Calculated properties

L12 HfPt3 (Pm-3m), -1.5% biaxial strain in the (001) plane by SevenNet-0 (machine-learned potential) → E_strained − E_unstrained 5.523 meV/atom, average in-plane stress (tensile positive) -3.689 GPa